crystal & symmetry & method & density of states N(E) averaged over approximately E$_F$ ± 0.4 eV [states/eV per atom] & Hill-averaged shear modulus G$_H$ [GPa] & E$_{Hill}$ [GPa] & Poisson's ratio (Hill) & longitudinal acoustic velocity (polycrystalline average) [km s⁻¹] & polycrystalline shear wave velocity [km s⁻¹] \\
\hline
Nb$_2$WSi$_6$ & No. 21 & DFT-r2SCAN & 0.281 & 160.0 & 378.7 & 0.184 & 7.664 & 4.770 \\